## FeGa₄Rh₅ (P4/mmm, No. 123)
DFT (PBEsol) results
ΔHf: -0.6 eV/atom

## CrHf₂N₃ (I4/mmm, No. 139)
HSE06 hybrid DFT results
remark: doubtful: it includes the strain energy of another functional's geometry
ΔHf: -1.4 eV/atom

## Al₃GaS₄Se₄Zn₂ (P222, No. 16)
DFT (PBEsol) results
ΔHf: -0.8 eV/atom

## Hf2TiS4Se2 (Cm)
rev-vdW-DF2 results
ΔHf: -1.5 eV/atom